Computed values

According to r2SCAN, a (110)-oriented SrPtSi$_3$ surface in I4mm has a surface energy of 1.0 J/m².